{"formula": "CaTl2I4", "sg": "C2/m", "case": "at 3 GPa", "xc": "r2SCAN", "lowest zone-centre optic mode frequency (negative when imaginary) [cm⁻¹]": 23.00, "⟨ε∞⟩": 5.352, "polarization-averaged long-wavelength refractive index": 2.313}